crystal & symmetry & case & method & remark & result \\
\hline
gas-phase ligand-exchange reaction InH(CH3)2 + AlH3 → InH2(CH3) + AlH2(CH3) & - & - & PW6B95-D3(BJ)//ωB97X-D3(BJ) & not checked against measurements & enthalpy change of the reaction at 298 K -24.3 kJ/mol \\
amorphous In-Zn mixed oxide with a molar In-to-Zn ratio of 1:2 & - & Zn atom (bonded to 5 O; 3.53 Å from the defect) at an O vacancy (charge 0; the missing O was bonded to 3 In and 2 Zn; nearest metals Zn at 1.6 Å, In at 1.9 Å, In at 2.4 Å, Zn at 2.4 Å and In at 2.7 Å) & HSE06 on r2SCAN geometries & such values missed their lab check; a learned potential made the glass; includes a lasting rearrangement of the glass & ⁶⁷Zn quadrupole coupling C_Q (eQV_zz/h) -7.9 MHz \\
a-SiO2 surface, F surface density 4.1 nm⁻² & - & etch step (*O)2SiF2 + Cl(g) → (*O)SiClF2 + *O• (Cl• breaking the Si-O back bond, from the Si side), 1.45 nm² cell, Si site starting with 1.56 and 1.58 Å bonds to F and 1.60 and 1.61 Å bonds to O & rev-vdW-DF2//r2SCAN+rVV10 & not checked against measurements; one patch of a glass that a learned potential made; one site of one small amorphous model; the surface is metastable, as it has a lower form; without the halogen atom's spin-orbit coupling & adsorption energy before reaction (negative if bound) -0.23 eV; E(product) − E(separated reactants) 1.13 eV; reaction energy relative to the separated reactants, at the most favorable site found 0.91 eV \\
aqueous reaction Si(NH2)3-NH2 + F⁻ (Si–N cleavage, SiN_x cluster model) & - & associative attack at 1 molar etchant, with 3 more water molecules included explicitly & ωB97M-V/SMD//B3LYP-D4 & this method missed its lab check & electronic energy of the adduct (third intermediate) referenced to the infinitely separated reactants -35.5 kJ/mol \\
interstitial Ga near the interface of a-SiO2 on a-InGaZnO4 (interface model 2) & - & 0.5 Å into the amorphous InGaZnO4 from interface 2, bonded to 5 O at charge +3, bonded to 1 In + 3 O at charge +1 & TASK & one site in one model; a metastable level in HSE06; includes a wider rearrangement of the stack; the defect moves or rebonds away from this site; not converged with the cell's size; the same calculation in HSE06 missed its lab check & (+2/+1) charge transition level above the VBM of amorphous InGaZnO4 1.28 eV \\
β-Si3N4 & P63/m & Al on Si's site next to Si on N's site, on the N site with 3 Si neighbours at a mean 1.73 Å, net spin 0 μB at charge +2 and 1 μB at charge +1 & HSE06 hybrid DFT & it has rearranged away from the named sites; one charge is never the lowest (negative U); such values missed their lab check & PL FWHM (0 K, electron capture, initial charge +2) 0.52 eV \\
SiH3SiH2* on Si-terminated tetragonal MoSi2(112) with Cl* preadsorbed at 4.8 nm⁻² & - & periodic surface cell of 1.24 square nanometres & r2SCAN+rVV10//rev-vdW-DF2 & the same calculation in rev-vdW-DF2 missed its lab check on clean surfaces; the surface itself rearranges; the layer rearranges into a higher form than its reference, and a lower one may exist & energy of formation from SiH4(g) and H2(g) -0.40 eV; change in E_ads with respect to the pristine surface (positive = less strongly bound) 0.56 eV \\
amorphous In-Ga-Zn oxide (In:Ga:Zn = 3:2:1) & - & O atom (bonded to 2 In, 1 Ga and 1 Zn; 2.99 Å from the defect) at an O vacancy holding one H (charge +1; as H on metal; the missing O was bonded to 1 In, 1 Ga and 1 Zn; nearest metals Ga at 1.8 Å, In at 2.1 Å, Zn at 2.3 Å, Ga at 3.1 Å and In at 3.7 Å) & LAK on r2SCAN geometries & such values missed their lab check; a learned potential made the glass & ¹⁷O NMR quadrupolar coupling parameter C_Q -2.36 MHz \\
baddeleyite (zirconia) & - & Ni_Zr center, charge +2, spin 1, about C1 symmetry, nucleus: Zr with 7 O at 2.03 to 2.38 Å, 2.38 Å from the atom with the most spin & r2SCAN on HSE06 geometries & hardly checked against measurements for such a metal; a lower, rearranged state exists; the isotropic part lacks core polarization; in a test radical the isotropic part was over 25% off the all-electron value & Zr-91 spin-dipolar hyperfine constant A_dip (A∥ = A_iso + 2A_dip) -0.48 MHz \\
gas-phase dissociative electron attachment e⁻ + PH(NEtMe)2 → P(NEtMe)2 + H⁻ & - & - & B2GP-PLYP-D3(BJ)//ωB97X-D3(BJ) & not checked against measurements & thermodynamic threshold (T = 0 K) 2.64 eV \\
diamond cubic Si & Fd-3m & In on Si's site next to Se on Si's site, net spin 0 μB at charge +1 and 1 μB at charge 0 & HISS & such values missed their lab check & PL FWHM (0 K, electron capture, initial charge +1) 0.06 eV; 0 K emission peak width (FWHM) for capture of a VBM hole by the 0 charge state 0.08 eV \\
amorphous Ga-Zn oxide (Ga:Zn = 1:1) & - & Zn atom (bonded to 6 O; 3.85 Å from the defect) at an O vacancy (charge +2; the missing O was bonded to 2 Ga and 2 Zn; nearest metals Ga at 1.9 Å, Zn at 2.2 Å, Zn at 2.3 Å, Ga at 3.3 Å and Zn at 3.6 Å) & HSE06 on r2SCAN geometries & such values missed their lab check; a learned potential made the glass; includes a lasting rearrangement of the glass & ⁶⁷Zn quadrupole coupling C_Q (eQV_zz/h) 13.0 MHz \\
hafnium silicate & I41/amd & (F_O–La_Hf) defect complex, charge -1, spin 1/2, about Cs symmetry, nucleus: O with 1 Si at 1.64 Å and 2 Hf at 2.08 to 2.18 Å, 1.64 Å from the atom with the most spin & HSE06 hybrid DFT & this charge is never the stable one & oxygen-17 hyperfine interaction tensor eigenvalue closest to zero -84.5 MHz; ¹⁷O HFC principal value Aii (second largest in magnitude) -85.6 MHz; largest-magnitude principal value of the ¹⁷O hyperfine tensor -116 MHz; core-polarisation term of the isotropic ¹⁷O HFCC 6.13 MHz \\
reaction Co(CO)4* → Co(CO)3* + CO* on Co/Si-terminated CoSi(100) precovered with 2.6 N(CH3)2 per nm² & - & periodic surface cell of 1.17 square nanometres & RPBE//rev-vdW-DF2 & the barrier may be too high, as the path starts above the reactants' lowest state; the saddle is mainly another motion than the bond's breaking; the clean surface's value is doubtful & TS energy shift, covered minus clean surface, gas-referenced 1.15 eV \\
gas-phase dissociative electron attachment e⁻ + Y(NEtMe)2(OH) → Y(NEtMe)(OH)⁻ + NEtMe & - & - & ωB97M-V//ωB97X-D3(BJ) & not checked against measurements & thermodynamic threshold (T = 0 K) 2.80 eV \\
InAlP2 & P-4m2 & Li_i center & r2SCAN with HSE06 band edges + a hydrogenic model with r2SCAN's band mass & a lower state may be missing & trap level Et − Ev (+1/0) 2.22 eV; trap depth Ec − Et (+1/0) 0.05 eV \\
reaction Al(EtCp)(CH3)* → Al(EtCp)* + CH3* on Al/Ru-terminated RuAl(110) & - & - & RPBE//rev-vdW-DF2 & this method puts whole depositions too far uphill; an adsorbate's ring lies on the surface, and has nearly left its metal & reaction energy E_rxn, non-interacting separate adsorbates -0.23 eV \\
palladium monosilicide & Pnma & unsupported nanowire of diameter 0.73 nm with its axis along [100], made, 16 atoms per unit cell, composition Pd8Si8 & PBEsol on rescaled r2SCAN geometries & this method missed its lab check on elements' work functions; partly reconstructed from the ideal cut & work function 4.65 eV \\
hydroxylated c-In2O3(111) (bixbyite) with 3.4 bridging OH per nm² & - & etch step HBr(g) → Br (held as an anion, near the surface but with no covalent bond to it) + H (on 1 O) (HBr splitting its H-Br bond, starting over In and O), lateral cell size: 1.78 nm² & r2SCAN+rVV10 & not checked against measurements & E(product) − E(separated reactants) -1.90 eV; E_product,min − E_reactants for the same dissociation, product bonding not necessarily as written -2.16 eV \\
Mg in place of Hf at the 180° domain wall on (100) in polar orthorhombic (Pca21) Hf0.5Zr0.5O2 & - & with the tetragonal pattern reversed and the polar layers in register, cations ordered in planes that alternate along c, charge -2, defect at (0, 0, 0) of the non-polar parent's cell, one defect per 51 Å² of wall & r2SCAN+rVV10 & not checked against measurements; uncorrected for its images' field, which can attract the wall & absolute energy difference between the two domains 0.008 eV \\
bare rutile TiO2(110) & - & ordered monolayer of the phosphonic acid C6H6F9O3P (R-PO(OH)2 → RPO3H* + H*, R = 1H,1H,2H,2H-perfluorohexyl, H* on a surface anion), 3.49 molecules per nm², 2 per cell & rev-vdW-DF2 & this kind of calculation missed its lab check; sensitive to the slab's thickness; protons moved, so the layer isn't quite the equation's product & monolayer thickness (top atom of the uncoated surface to top atom of the molecules, excluding H) 10.2 Å \\
InAl3P4 & P-43m & Ni_i center, alloy with an ordered atomic arrangement & HSE06 hybrid DFT & - & r_min(Ni–P), charge state q = +2 2.31 Å; r_min(Ni–P), charge state q = +1 2.27 Å; r_min(Ni–P), charge state q = 0 2.28 Å \\
Ta(NMe2)5 adsorbed on fluorinated β-Ga2O3(010), with 2.9 terminal F and 8.7 bridging F per nm² & - & non-dissociative adsorption, θ = 0.73 nm⁻² & r2SCAN+rVV10 & not checked against measurements; partly dissociated, with a bond stretched by over 18%; the surface is metastable, as it has a lower form; a bond of the surface opens & E_ads (negative for stable adsorption) -2.99 eV \\
gas-phase reaction MoO2I2 + (CH3)2NNH2 → MoO2(CH3N(CH3)NH)I + HI & - & - & CCSD(T)//ωB97X-D3(BJ) & the same calculation in ωB97M-V missed its lab check on transition metals' reaction enthalpies & enthalpy change of the reaction at 298 K -8.8 kJ/mol \\